{"formula": "H-decorated regular Ge-Ge bond near the GeO₂/Ge(001) interface", "case": "1.1 angstroms inside the germanium from interface 1", "xc": "r2SCAN", "remark": "one site in one model; the passivant doesn't stay bonded at the defect; the defect moves or rebonds away from this site; includes a wider rearrangement of the stack; not checked against measurements", "binding energy (positive if bound) relative to a free H atom (charge 0 before and after) [eV]": 2.06, "binding energy (positive if bound) relative to a free H atom (Fermi level at mid-gap of Ge) [eV]": 2.32, "binding energy (positive if bound) relative to a free H atom (Fermi level at the CBM of Ge) [eV]": 2.45}
{"formula": "near-interfacial H_i defect in the SiO₂-on-4H-SiC(1-100) structure", "case": "5.6 Å into the 4H-SiC from interface 2, bonded to 1 C at charge +1, bonded to 4 Si at charge -1", "xc": "HSE06", "remark": "one site in one model; a metastable level; this method missed its lab check", "transition level above valence band of amorphous SiO2 (0/-1) [eV]": 3.64, "transition level below conduction band of amorphous SiO2 (0/-1) [eV]": 3.83}
{"formula": "bare GaN(10-10)", "case": "Al atom (bonded to O and 2 C, and to N of the surface) of intact adsorbed AlMe2(OiPr), coverage 1.01 per nm²", "xc": "r²SCAN ΔSCF on r²SCAN+rVV10 geometries", "remark": "its lab check passed, but had no case like this; its calibration, in a metal, may not carry over; at best metastable, as a reacted form is lower", "core-level Al 2p3/2 binding energy (from the vacuum level of the adsorbate-free surface, calibrated to one measured line) [eV]": 77.52}
{"formula": "interstitial F in amorphous In-Zn oxide (In:Zn = 2:1)", "case": "at a site where it rests at charge -1 as a fluoride ion, with F bonded to Zn at 1.95 Å, In at 2.30 Å, Zn at 2.47 Å, Fermi level at the conduction band minimum, against ½F2", "xc": "HISS", "remark": "a learned potential made the glass; not checked against measurements; one site in one model; includes a lasting rearrangement of the glass", "formation energy (charge -1) [eV]": -3.83}
{"formula": "TaC", "sg": "Fm-3m", "case": "free-standing 0.42 nm diameter [110] nanowire, 4 atoms per repeat, as Ta2C2", "xc": "PBEsol on rescaled r²SCAN geometries", "remark": "this method missed its lab check on elements' work functions; counted from a Fermi level inside its gap", "work function [eV]": 4.21}
{"formula": "CaTiO₃/CaHfO₃ superlattice (perovskite structure, (111) orientation)", "case": "2 then 2 cation planes, unstressed, s.g. Pc, a ≤ b ≤ c in pseudocubic axes", "xc": "LDA", "remark": "not checked against measurements", "mean polar displacement of Ti along a [Å]": 0.018, "mean polar displacement of Ti along b [Å]": 0.007, "mean polar displacement of Ti along c [Å]": 0.007, "ionic polarization from formal charges [μC/cm²]": 0.4}
{"formula": "amorphous gallium zinc oxide with an atomic Ga:Zn ratio of 2:1", "case": "Ga atom (bonded to 4 O; 4.00 Å from the defect) at an O vacancy holding one H (charge +1; as H on metal; the missing O was bonded to 2 Ga and 2 Zn; nearest metals Ga at 2.2 Å, Zn at 2.4 Å, Ga at 2.4 Å, Zn at 2.6 Å and Ga at 3.5 Å)", "xc": "HSE06 on r²SCAN geometries", "remark": "such values missed their lab check; a learned potential made the glass", "quadrupole coupling C_Q of ⁷¹Ga [MHz]": -15.8}
{"formula": "antipolar orthorhombic (Pbca) ZrO2 with Tm on 18.8% of the cation sites and compensating vacancies on 4.69% of the O sites", "case": "stress-free, one quasi-random Zr26Tm6O61 cell", "xc": "HSE06 on r²SCAN+rVV10 geometries", "remark": "not checked against measurements; a more distorted form of the stress-free antipolar phase is lower; 4f levels left out", "theoretical band gap (counting any defect levels) [eV]": 5.20}